Computed values

We ran DFT (r2SCAN) on a vanadium substitutional on selenium in glaserite-type NaK3Se2O8 (1 in 6) and found that its net spin moment of the cell is 1 μB and its largest spin moment on one atom is 0.392 μB. When the neutral phosphorus vacancy (V_P) (site 1 of 3) in Al4P3As (Pm, monoclinic) (32-atom cell) is calculated with DFT (r2SCAN), the net spin moment of the cell is 1 μB and the largest spin moment on one atom is 0.094 μB. We ran DFT-PBEsol on the neutral germanium vacancy (V_Ge) in GeSi2N4 (I-42d, tetragonal) (28-atom cell) and found that its net spin moment of the cell is 4 μB and its largest spin moment on one atom is 0.430 μB. We ran mBJ on an antimony substitutional on silicon (Sb_Si) (site 1 of 2) in ScSi2TaO8 (I-4m2, tetragonal) (1 in 6) (remark: doubtful: the moment doesn't fit the electron count, so bands are partly filled on this k-mesh) and found that its net spin moment of the cell is 0.778 μB and its largest spin moment on one atom is 0.193 μB. When a thallium substitutional on cadmium (Tl_Cd) in defect chalcopyrite Ga2CdSe4 (1 in 5) is calculated with PBE+D3 (remark: doubtful: the moment doesn't fit the electron count, so bands are partly filled on this k-mesh), the net spin moment of the cell is 0.886 μB and the largest spin moment on one atom is 0.181 μB. We ran DFT-PBE on the neutral gallium vacancy (V_Ga) in ZnGaInO4 (R3m, rhombohedral) (28-atom cell) and found that its net spin moment of the cell is 3 μB and its largest spin moment on one atom is 0.262 μB. When a silver substitutional on cadmium (Ag_Cd) in brucite-type H2CdO2 (25% Ag) is calculated with r2SCAN+rVV10, the net spin moment of the cell is 1 μB and the largest spin moment on one atom is 0.488 μB. We ran DFT-PBE on a neutral In vacancy (site 1 of 2) in InAl2N3 (Cm) (36-atom cell) and found that its net spin moment of the cell is 3.001 μB. When a silver substitutional on hafnium (Ag_Hf) in Hf2TiO6 (C222, orthorhombic) (25% Ag) is calculated with PW91+U, the net spin moment of the cell is 1 μB and the largest spin moment on one atom is 0.193 μB. We ran DFT-PBE on Sb substituting for Si in alpha-cristobalite SiO2 (P41212) (12.5% Sb) and found that its net spin moment of the cell is 1 μB and its largest spin moment on one atom is 0.203 μB. When a neutral cobalt antisite on the hafnium site (Co_Hf) in Co2TiHfSb2 (R3m, rhombohedral) (24-atom cell) is calculated with DFT-PBEsol, the net spin moment of the cell is 4.904 μB and the largest spin moment on one atom is 2.216 μB. When Al substituting for Si in CrSiTe3 (R-3) (1 in 6) is calculated with DFT (r2SCAN) (remark: doubtful: the moment doesn't fit the electron count, so bands are partly filled on this k-mesh), the net spin moment of the cell is 17.88 μB and the largest spin moment on one atom is 3.304 μB. When a neutral Ge vacancy (site 3 of 5) in SiGe5N8 (Pm) (28-atom cell) is calculated with DFT-PBEsol, the net spin moment of the cell is 4.001 μB. When Pb substituting for Al in wurtzite AlP (P63mc) (1 in 18) is calculated with rSCAN (remark: doubtful), the net spin moment of the cell is 0.250 μB and the largest spin moment on one atom is 0.018 μB. We ran DFT-PBEsol on a fluorine substitutional on oxygen (F_O) in scheelite-type CaSeO4 (1 in 16) and found that its net spin moment of the cell is 1 μB and its largest spin moment on one atom is 0.164 μB. We ran PBEsol+D3 on a neutral native nitrogen interstitial (N_i) in AlGaN2 (R-3m, rhombohedral) (32-atom cell) and found that its net spin moment of the cell is 0.903 μB and its largest spin moment on one atom is 0.089 μB. When a carbon substitutional on oxygen (C_O) in rutile HfO2 (1 in 16) is calculated with DFT (r2SCAN), the net spin moment of the cell is 2 μB and the largest spin moment on one atom is 0.742 μB. We ran DFT-PBE on a silver substitutional on silicon (Ag_Si) in GeSiO4 (P21/c, monoclinic) (1 in 6) and found that its net spin moment of the cell is 1 μB and its largest spin moment on one atom is 0.369 μB. We ran DFT-PBE on a neutral antimony antisite on the gallium site (Sb_Ga) (site 1 of 2) in Al3Ga2Sb5 (R3m, rhombohedral) (30-atom cell) (remark: doubtful) and found that its net spin moment of the cell is 0.220 μB and its largest spin moment on one atom is 0.023 μB. When a neutral lithium antisite on the niobium site (Li_Nb) (site 1 of 2) in Nb2LiNaO6 (R3, rhombohedral) (40-atom cell) is calculated with SCAN, the net spin moment of the cell is 4 μB and the largest spin moment on one atom is 0.721 μB. When V substituting for Ti in SnTiS4 (P-3m1) (1 in 4) is calculated with PBE+D3(BJ) (remark: doubtful), the net spin moment of the cell is 1.003 μB. We ran revTPSS on a sulfur substitutional on nitrogen (S_N) (site 1 of 2) in beta-Si3N4 (1 in 16) (remark: doubtful) and found that its net spin moment of the cell is 0.367 μB and its largest spin moment on one atom is 0.021 μB. When a neutral C vacancy (next to 4 Ge) in GeSiC2 (P3m1) (under -1% of biaxial strain in the (0001) plane, 32-atom cell) is calculated with DFT (r2SCAN) (remark: doubtful), the net spin moment of the cell is 0.438 μB and the largest spin moment on one atom is 0.138 μB. We ran DFT-PBEsol on neutral lithium in an interstitial position (Li_i) in ZrHf3O8 (I-42m, tetragonal) (24-atom cell) (remark: doubtful) and found that its net spin moment of the cell is 1 μB.